Si(100)-(2×1), with one H on each dimer atom, band of the symmetric C-H stretch of CH2 bonded to C and Si (mixed with the C-H stretch of CH2 bonded to two C; one mode per cell) at the reacting site after the step Si-H* + Si(nPr)(OMe)3 → Si-Si(nPr)(OMe)2* + MeOH, 1.2 nm² cell / rev-vdW-DF2 (remark: the product may have lower forms) / d_avg of the bonds involved in the stretching mode: 1.107 Å
removal of one neutral PF3 fragment from the free Mo(PF3)3⁻ ion to leave Mo(PF3)2⁻ / ωB97M-V//ωB97X-D3(BJ) (remark: not checked against measurements) / reaction energy for dissociation at 0 K: 2.53 eV
SiO2 on Si(001) under 1.5% biaxial compression, Si atom (bonded to 1 O at 1.65 Å and 3 Si at 2.35 to 2.54 Å; 1.4 Å from the defect's centre; 0.9 Å into the Si from the interface) at an O vacancy (charge 0; 0.4 Å into the Si from the interface) in a stack / HSE06 ΔSCF (remark: atoms' shifts narrowly missed their lab check; one small model of the interface; the frozen core made Si's shifts 12% too large in test molecules) / Si 2p CLS vs. the same atom with the defect absent: -0.55 eV
a-InGaZnO4 model prepared by cooling at 270 K/ps, Zn atom (bonded to 4 O; 3.77 Å from the defect) at interstitial H (charge +1; as a hydroxyl; nearest metals Ga at 2.3 Å, Ga at 2.7 Å, Zn at 2.7 Å, In at 2.8 Å and Zn at 3.0 Å) / HSE06 on r2SCAN geometries (remark: such values missed their lab check; a learned potential made the glass) / ⁶⁷Zn NMR quadrupolar coupling parameter C_Q: -26.9 MHz
polar orthorhombic (space group No. 29) ZrO2 with La on 6.25% of cation sites, compensating V_O on 1.56% and uncompensated V_O on 3.12% of O sites, 0 GPa, Zr30La2O61 quasirandom supercell, single configuration / DFT-LDA (remark: not checked against measurements) / cell parameter a: 5.224 Å / b-axis lattice parameter: 5.042 Å / lattice parameter c: 5.063 Å
Zr-Cu-Ag compound ZrCu4Ag (F-43m), after r2SCAN structural relaxation / r2SCAN meta-GGA / average Fermi velocity: 4.04 ×10⁵ m/s
α-quartz silica, F_i–Sn_Si center, charge 0, spin 1/2, about C1 symmetry, nucleus: F with 1 Sn at 2.02 Å and 1 O at 2.06 Å, part of the defect, 2.06 Å from the atom with the most spin / DD-PBE0 on HSE06 geometries (remark: HSE06, which gave the structure, may spread the hole too far) / ¹⁹F isotropic hyperfine interaction A_iso: 360 MHz / b(¹⁹F) in A∥ = a + 2b: 447 MHz / spin-up minus spin-down electron count in the atom's Voronoi cell: 0.216 electrons
an adlayer of NH on Si/Ti-terminated C54-TiSi2(131) (axes a < b < c), 1.11 nm² cell / r2SCAN+rVV10//rev-vdW-DF2 (remark: not checked against measurements; the surface itself rearranges) / mean reaction energy per adsorbate for forming the adlayer from NH3(g) and H2(g), at 10.9 nm⁻²: -0.69 eV / mean reaction energy per adsorbate for forming the adlayer from NH3(g) and H2(g), at 12.7 nm⁻²: -0.62 eV / mean reaction energy per adsorbate for forming the adlayer from NH3(g) and H2(g), at 14.5 nm⁻²: -0.53 eV / mean reaction energy per adsorbate for forming the adlayer from NH3(g) and H2(g), at 16.3 nm⁻²: -0.46 eV
α-AlF3(01-12) at the pentacoordinated surface site, reaction Al(C2H5)2* + F* + C2H6(g) → Al(C2H5)3* + HF(g) at a top Al atom (originally bonded to 5 F), simulation cell with a 1.92 nm² cross-section parallel to the surface / ωB97M-V//r2SCAN+rVV10 (remark: not checked against measurements; a state may be metastable) / ligand uptake energy (negative = exothermic): 2.55 eV
RhH(CO)4 + O → RhH(CO)3 + CO2 reaction with all species adsorbed on Rh(111) / optB88-vdW//rev-vdW-DF2 (remark: the same calculation in rev-vdW-DF2 missed its lab check; a bond is so stretched that an adsorbate may be little more than its pieces; the barrier may be far too high, as the path may not begin at the reactant's lowest pose; only an estimate, as no saddle converged) / reaction barrier referenced to the separately adsorbed reactants: 1.32 eV
gas-phase dissociative ionization e⁻ + SeH(OiPr) → SeH + OiPr⁺ (rearranged) + 2 e⁻ / CCSD(T)//ωB97X-D3(BJ) (remark: not checked against measurements) / thermochemical threshold at 0 K: 7.93 eV
clean NiSi(010) (Pnma setting, b the shortest axis), N atom (bonded to O, and to Si and Ni of the surface) of intact adsorbed NO, surface concentration Γ = 0.89 nm⁻² / RPBE ΔSCF on r2SCAN+rVV10 geometries (remark: not checked against measurements; the thin slab distorts; the surface is metastable, as it has a lower form; at best metastable, as a reacted form is lower) / XPS chemical shift of N 1s vs. N bonded to 3 H in NH3(g) (adsorbate-free surface work function added): -3.03 eV
the gas-phase reaction Al(CH3CH(CH3)O)(CH3)2 + Si(NH2)(OSiH3)3 → Al(CH3)2(NH2) + Si(OSiH3)3(OCH(CH3)2), second reactant: a molecular model of an amino group on oxide; surface modeled: silicon oxynitride / ωB97M-V//ωB97X-D3(BJ) / Eckart-barrier tunneling enhancement factor at the highest saddle point at 100 °C: 1 / Eckart-barrier tunneling enhancement factor at the highest saddle point at 200 °C: 1 / Eckart-barrier tunneling enhancement factor at the highest saddle point at 300 °C: 1 / Eckart-barrier tunneling enhancement factor at the highest saddle point at 400 °C: 1
amorphous phase of In-Ga-Zn-O with 5:1:3 cation stoichiometry, O atom (bonded to 1 In, 1 Ga and 1 Zn at 1.77 to 2.18 Å), pristine, quenched model 1 / LAK on r2SCAN geometries (remark: such values missed their lab check; a learned potential made the glass) / ¹⁷O C_Q: 3.93 MHz
clean Mo(110), reaction GaMe3 → GaMe2* + Me* (GaMe3 = trimethylgallium), surface cell area 1.12 nm², p = 10 Pa / transition-state theory on rev-vdW-DF2//r2SCAN+rVV10 (remark: this method missed its lab check on sticking probabilities; a lower, reacted state exists; an upper limit; no saddle was found) / lg(r_net / s⁻¹) per site, competing pathways excluded, T = 150 °C: 4.4 / lg(r_net / s⁻¹) per site, competing pathways excluded, T = 250 °C: 4.3 / lg(r_net / s⁻¹) per site, competing pathways excluded, T = 350 °C: 4.3 / lg(r_net / s⁻¹) per site, competing pathways excluded, T = 450 °C: 3.7
clean Ru(0001), pentakis(dimethylamido)tantalum adsorbed on a full inhibitor layer of aniline (bound by aniline → C6H6N* + ½ H2; 1.9 per nm²), cell footprint 1.57 nm² / transition-state theory on r2SCAN+rVV10 (remark: not checked against measurements; with estimated vibrations) / Arrhenius activation energy for molecular desorption (250 °C): 1.03 eV / log10 of the attempt frequency for molecular desorption in s⁻¹ at 250 °C: 19.6 / log10 k_des (k_des in s⁻¹) for desorption of the intact molecule at 150 °C: 7.3 / log10 k_des (k_des in s⁻¹) for desorption of the intact molecule at 250 °C: 9.7 / log10 k_des (k_des in s⁻¹) for desorption of the intact molecule at 350 °C: 11.3
the aqueous conversion of [Fe(CN)(H2O)5]²⁺ (octahedral, sextet, ligand bound by 1 C) to [Fe(HCN)(OH)(H2O)5]²⁺ (pentagonal bipyramidal, sextet, ligand bound by 1 N, protonated at C), balanced by liquid water; ligand, in any protonation state: cyanide / ωB97M-V/SMD//B3LYP-D4 with no outer waters (remark: not checked against measurements) / standard Gibbs free energy change at 25 °C: 19.8 kJ/mol
unsupported 12-cation-layer (100) slab cleaved from ferroelectric o-ZrO2 (Pca21), polar axis along c, clean surfaces / one-shot HSE06 on r2SCAN+rVV10 orbitals and geometries (remark: this method missed its lab check; the k-mesh can miss a band edge) / mean bulk-based ionization potential (IP) of the top and bottom surfaces: 8.54 eV
amorphous Al2O3 with 7.2 OH per 100 Å² of surface, H2O adsorbed on a full inhibitor layer of aniline (bound by aniline + OH* → C6H6N* + H2O; 4.5 per nm²), surface cell area 1.11 nm², p = 10 Pa / transition-state theory on ωB97M-V//r2SCAN+rVV10 (remark: r2SCAN+rVV10 missed its lab check on layers' densities and losses; one patch of a glass that a learned potential made; the slab has a lower form) / log10(equilibrium coverage) of the molecularly adsorbed species at 250 °C, as a fraction of sites and with reactions neglected: -4.5
amorphous HfO2 with 6.7 OH per 100 Å² of surface, reaction C3H9OSi* + H* → C3H10OSi at a full inhibitor layer of (dimethylamino)trimethylsilane (bound by SiMe3(NMe2) + H* → SiC3H9* + C2H7N; 2.5 per nm²), cell footprint 1.19 nm² / transition-state theory on rev-vdW-DF2//r2SCAN+rVV10 (remark: r2SCAN+rVV10 missed its lab check on layers' densities and losses; one patch of a glass that a learned potential made) / Arrhenius activation energy Ea,f of the forward step, T = 250 °C: 0.64 eV / 250 °C rate constant in the forward direction, as log10(k/s⁻¹): 6.3 / Arrhenius-form activation energy for release of the gaseous product from the surface at 250 °C: 1.22 eV / log10 k_des (k_des in s⁻¹) for the gaseous product at 250 °C: 6.7
(2×2)-O_fcc/Ir(111) at θ_O = 0.25, N atom (in C6H14NSi; bonded to 2 C and Si) of reacted SiH3(NiPr2) (split into C6H14NSi (on Ir and O), 2 × H (on Ir) and OH (with O from the slab, with no bond to the surface)), surface concentration Γ = 0.98 nm⁻² / RPBE ΔSCF on r2SCAN+rVV10 geometries (remark: not checked against measurements; other products may be lower) / vacuum-referenced N 1s BE shift (adsorbate-free substrate's work function added) from the gas-phase SiH3(NiPr2) value for N with bonds to 2 C and Si: -0.68 eV
Si0.5Ge0.5(100)-(2×1), with one H on each dimer atom, surface Si atom (bonded to Si and 3 Ge; 1.3 Å below the surface's top heavy atom) / r2SCAN ΔSCF on r2SCAN+rVV10 geometries (remark: one random arrangement of the alloy) / EB(Si 2p3/2) (E_vac = 0, calibrated to one experimental line): 103.95 eV / XPS chemical shift of Si 2p3/2 from the substrate component: -0.01 eV / Si 2p3/2 core-level shift excluding final-state screening, relative to the same line of the substrate: -0.05 eV / final-state relaxation term in BE(Si 2p3/2) − BE(substrate Si 2p3/2): 0.04 eV
gas-phase reaction BiEt3 + H2O → BiEt2(OH) + C2H6 / PBE0-D3(BJ) (remark: not checked against measurements) / enthalpy change of the reaction at 298 K: -30.9 kJ/mol / reaction entropy at a temperature of 298 K and a pressure of 1 bar: 17 J/(mol K)
an adlayer of atomic Cl on Mo/Si-terminated tetragonal MoSi2(110), 1.25 nm² cell / harmonic free energies on rev-vdW-DF2 (remark: not checked against measurements; rough, and ignores reactions) / equilibrium adlayer density at 200 °C in 10 Pa Cl2: 9.6 per nm² / equilibrium adlayer density at 300 °C in 10 Pa Cl2: 9.6 per nm² / equilibrium adlayer density at 400 °C in 10 Pa Cl2: 9.6 per nm²